First-principles data

nitrogen substituting for oxygen together with added hydrogen near the amorphous Al2O3/amorphous InGa3Zn2O8 interface, at a depth of 6.3 Å in amorphous InGa3Zn2O8 from interface 1 by r2SCAN (remark: one site in one model; includes a wider rearrangement of the stack; an unsure charge correction; not checked against measurements) -> energy to release H to an interstitial site 5.5 Å into amorphous InGa3Zn2O8, Fermi level at the CBM of amorphous InGa3Zn2O8 0.06 eV